DFT results

ordered Zr0.8Ti0.2In (P4/mmm) by r2SCAN → average volume per atom 21.4 A^3/atom
Bi3Sb2Te2 (C2/m) by BEEF-vdW → average volume per atom 37.3 A^3/atom